Calculated properties

When rutile TiO2 with 2 Al for Ti and 1 O vacancy in 8 formula units (lowest arrangement found, (100) film at 0% biaxial strain, space group Cm, the ideal rutile cell's axes) is calculated with r2SCAN+rVV10 (remark: not checked against measurements), the a is 4.534 Å, the lattice parameter b is 4.534 Å, the lattice constant c is 2.954 Å, the V$_f$.u. is 30.35 Å^3 and the maximum deviation of the cell angles from 90° is 1.7 deg.
We ran r²SCAN on Sc$_3$MgRu$_2$ (P4/mmm, No. 123) and found that its a is 3.2407 Å and its lattice constant c is 10.7949 Å.
We ran PBEsol on Zr-doped wurtzite AlN with Zr on 6.25% of cation sites and charge-compensating vacancies on 2.08% of cation sites ((0001) film, ε$_{xx}$ = ε$_{yy}$ = -3%, single SQS cell (Al$_{44}$Zr$_3$N$_{48}$)) (remark: not checked against measurements) and found that its lattice constant a is 3.063 Å and its c is 5.072 Å.
When a superlattice of alternating rutile TiO$_2$ and SiO$_2$ layers in the (101) orientation (P21/c phase, 2/2 stacking of cation planes, no applied stress, in the undistorted rutile frame) is calculated with PBEsol (remark: not checked against measurements), the a is 4.379 Å, the lattice parameter b is 4.382 Å, the lattice constant c is 2.837 Å, the V$_f$.u. is 27.22 Å^3 and the maximum deviation of the cell angles from 90° is 0.6 deg.